1. Sc$_{3}$PdO in Cmcm, No. 63: r²SCAN (ρλ)_max (worst transport axis) 37.3 ×10⁻¹⁶ Ω m²
2. SrPd$_{5}$Si$_{3}$ in Cmcm, No. 63: r²SCAN (ρλ)_max (worst transport axis) 26.3 ×10⁻¹⁶ Ω m²
3. strontium gold nitride (Sr4AuN) in I41/a: r²SCAN (ρλ)_max (worst transport axis) 94.6 ×10⁻¹⁶ Ω m²
4. V$_{15}$Mn in Cmmm, No. 65: r²SCAN (ρλ)_max (worst transport axis) 9.85 ×10⁻¹⁶ Ω m², current spin polarization 14 %
5. TiGa2Al in I4/mmm: r²SCAN (ρλ)_max (worst transport axis) 14.8 ×10⁻¹⁶ Ω m²
6. Ti$_{3}$Ru$_{2}$Pd in P4/mmm, No. 123: r²SCAN (ρλ)_max (worst transport axis) 11.3 ×10⁻¹⁶ Ω m²
7. Na2Ba3Pd in Cmmm: r²SCAN (ρλ)_max (worst transport axis) 46.2 ×10⁻¹⁶ Ω m²
8. Ti$_{2}$VIr in P4/mmm, No. 123: r²SCAN (ρλ)_max (worst transport axis) 16.8 ×10⁻¹⁶ Ω m²
9. Ti$_{3}$Mo$_{3}$Sb$_{2}$ in R32, No. 155: r²SCAN (ρλ)_max (worst transport axis) 45.8 ×10⁻¹⁶ Ω m²
10. Y$_{2}$Au$_{3}$Ga in Pmm2, No. 25: r²SCAN (ρλ)_max (worst transport axis) 24.8 ×10⁻¹⁶ Ω m²
11. Sn$_{8}$Sb$_{4}$Te$_{3}$ in C2/m, No. 12: r2SCAN+rVV10 (ρλ)_max (worst transport axis) 29.3 ×10⁻¹⁶ Ω m²
12. ZnIn$_{4}$ in I4/mmm, No. 139: r²SCAN (ρλ)_max (worst transport axis) 8.63 ×10⁻¹⁶ Ω m²
13. V$_{2}$Rh$_{2}$Pd in P4/mbm, No. 127: r²SCAN (ρλ)_max (worst transport axis) 32.5 ×10⁻¹⁶ Ω m²
14. Sr$_{6}$MgIn$_{5}$ in Immm, No. 71: r²SCAN (ρλ)_max (worst transport axis) 25.8 ×10⁻¹⁶ Ω m², current spin polarization 7 %
15. Y$_{2}$IrGe$_{2}$ in P4/mbm, No. 127: r²SCAN (ρλ)_max (worst transport axis) 21.7 ×10⁻¹⁶ Ω m²
16. CrRhO$_{4}$ in I4$_{1}$md, No. 109: r2SCAN+U (ρλ)_max (worst transport axis) 40.9 ×10⁻¹⁶ Ω m², current spin polarization 100 %